{"formula": "InCoLa3", "sg": "C2/m", "xc": "r2SCAN", "imaginary dielectric function ε2 (interband only) at 0.5 eV": 64, "imaginary dielectric function ε2 (interband only) at 0.75 eV": 37, "imaginary dielectric function ε2 (interband only) at 1 eV": 34, "imaginary dielectric function ε2 (interband only) at 1.25 eV": 29, "imaginary dielectric function ε2 (interband only) at 1.5 eV": 28, "imaginary dielectric function ε2 (interband only) at 2 eV": 23}
{"formula": "TiMgO3", "sg": "I4/mcm", "xc": "r2SCAN shifted to the HSE06 gap", "refractive index perpendicular to the c axis at 589 nm": 2.31, "real part of the refractive index for E ∥ c at 589 nm": 2.30, "experimental value": "TiMgO3 (geikielite, R-3): refractive index 2.31 (single crystal, in the basal plane, natural mineral), refractive index 1.95 (at 589 nm, along c)"}
{"formula": "AlRbSiO4", "sg": "P63", "xc": "HSE06", "theoretical minimum vertical gap between the valence and conduction bands [eV]": 6.43, "theoretical band gap with SOC [eV]": 6.38}
{"formula": "C14H16N2O6", "sg": "P21/c", "xc": "r2SCAN+rVV10", "average QTAIM charge of C [e]": 0.55, "average QTAIM charge of H [e]": 0.13, "average QTAIM charge of O [e]": -1.21, "average QTAIM charge of N [e]": -1.31}
{"formula": "Pd6Sr3As4P2", "sg": "Immm", "xc": "r2SCAN", "width of the hyperbolic frequency range [eV]": 0.00, "mean imaginary part of the interband dielectric function from 800 to 2500 nm": 24}
{"formula": "Ni2TaZr", "sg": "Amm2", "xc": "r2SCAN", "DOS at the Fermi level (SOC included) [per eV per atom]": 0.81, "cohesive energy with SOC [eV atom⁻¹]": 5.85}
{"formula": "InPt2Mg2Sc5", "sg": "P4/mbm", "xc": "r2SCAN", "plasma energy [eV]": 2.68, "root-mean-square Fermi velocity [×10⁵ m/s]": 2.95, "ρ·λ [×10⁻¹⁶ Ω m²]": 23.0, "minimum plasma frequency [eV]": 2.03, "largest principal value of ωp [eV]": 3.65, "ρλ product along the best axis [×10⁻¹⁶ Ω m²]": 14.9}
{"formula": "LaNi2Sb2", "sg": "P4/nmm", "xc": "r2SCAN", "CIELAB lightness L*": 75, "colour parameter a*": -1, "yellowness (b*)": 7, "CIELAB chroma": 7}
{"formula": "WMg2Na2O6", "sg": "C2/m", "xc": "r2SCAN", "theoretical direct band gap with SOC [eV]": 3.68}
{"formula": "Ni6Sr3Sb4P2", "sg": "Immm", "xc": "r2SCAN", "principal EFG component Vzz at the Sb site [×10²¹ V/m²]": 22.6, "asymmetry parameter of the electric field gradient at Sb": 0.02, "abs(CQ) for Sb [MHz]": 296, "position of the highest-frequency peak in the antimony NQR spectrum [MHz]": 88.8, "principal EFG component Vzz at the P site [×10²¹ V/m²]": 4.80, "asymmetry parameter of the electric field gradient at P": 0.68}
{"formula": "TaGa11La6O28", "sg": "C2", "xc": "HSE06", "theoretical energy band gap [eV]": 5.32}
{"formula": "Rh3Sr2O8", "sg": "C2/m", "xc": "r2SCAN", "K0 [GPa]": 127}
{"formula": "Na2NiInO4", "sg": "P2/m", "xc": "r2SCAN+U", "O 2p orbital occupancy per atom": 5.1, "occupied O 2p band center relative to the Fermi level [eV]": -2.67}
{"formula": "TaFr2I6", "sg": "I4/mmm", "xc": "r2SCAN+rVV10", "Ta local moment [μB]": 0.68}
{"formula": "NdAuPb", "sg": "P63/mmc", "xc": "r2SCAN", "Nd 5d orbital occupancy per atom": 2.1, "occupied Nd 5d band center relative to the Fermi level [eV]": -2.33, "Au 5d orbital occupancy per atom": 9.6, "occupied Au 5d band center relative to the Fermi level [eV]": -4.87, "Pb 6s orbital occupancy per atom": 1.5, "occupied Pb 6s band center relative to the Fermi level [eV]": -9.18}
{"formula": "HfGeVO6", "sg": "P42nm", "xc": "r2SCAN+U", "principal EFG component Vzz at the Hf site [×10²¹ V/m²]": 17.5, "asymmetry parameter of the electric field gradient at Hf": 0.25, "abs(CQ) for Hf [MHz]": 1424, "position of the highest-frequency peak in the hafnium NQR spectrum [MHz]": 303, "principal EFG component Vzz at the Ge site [×10²¹ V/m²]": 2.21, "asymmetry parameter of the electric field gradient at Ge": 0.60}